First-principles data

[r²SCAN+D4+SOC] intermetallic LaGaAl (C2/m, #12): atomic volume = 23.1 Å^3/atom
[hybrid DFT (HSE06)] NaGdSe2 (R-3m), -2.4% biaxial strain in the (0001) plane: net magnetic moment μ = 1.75 μB per atom
[PBEsol+DMFT] intermetallic Ca2NiPd (Fm-3m, #225), cell parameters taken from Ca2PtPd: calculated E_gap = 0.00 eV
[DFT-PBEsol] BaZnCd3 (I4mm): atomic volume = 25.6 Å^3/atom
[rVV10] magnesium thorium iodide MgThI6 (P-31m, #162): atomic volume = 42.2 Å^3/atom
[SevenNet-0 (machine-learned potential)] strontium scandium oxide Sr2Sc2O5 (C2/m, #12): atomic volume = 15.2 Å^3/atom
[AM05] indium gold bismuth antimonide In4Au4BiSb3 (P-43m, #215): ΔE_f = -0.07 eV/atom
[DFT (r2SCAN)] Bi2O2S (P-3m1, #164) (remark: without LO-TO splitting): highest-frequency Γ mode without LO–TO splitting = 388 cm-1
[DFT (r2SCAN)] hafnium platinum silicide HfPt6Si4 (P-6m2, #187): ΔE_f = -0.77 eV/atom
[HSEsol] intermetallic TaPt2 (Immm, #71), pressurized to 12 GPa: electronic density of states near the Fermi level (within about 0.2 eV) = 0.379 states/eV per atom, average v_F = 8.142 10⁵ m/s
[DFT (r2SCAN)] AgSc2AsSe2 (I-4m2), +2% uniaxial strain along [100] (remark: without LO-TO splitting): highest-frequency Γ mode without LO–TO splitting = 271 cm-1
[rVV10] beta-O5V2, (001) biaxial strain, ε = -2.4%: energy difference ΔE with respect to the unstrained lattice = 10.11 meV atom⁻¹, mean in-plane stress σ_∥ (positive = tensile) = -5.755 GPa
[PET-OMat-S (machine-learned potential)] Sc6Ru2LiAg3 (I4mm): polycrystalline transverse sound velocity = 2.425 km s⁻¹, θ_D^el = 302.3 K
[rSCAN] C2GaGeHf4 (P-6m2, #187): electronic density of states near the Fermi level (within about 0.2 eV) = 0.323 states/eV per atom
[DFT (LDA)] MgCd2Se3 (Cmc21): calculated E_gap = 1.02 eV
[EAM (force field)] intermetallic TiPt4Al (Cmmm, #65), biaxially strained by +3% in the (001) plane, cell otherwise fixed (remark: doubtful: it relaxed to a cell whose proportions differ from the given one's by over 8%): lowest optical phonon frequency at Γ (imaginary shown as negative) = 53.13 cm-1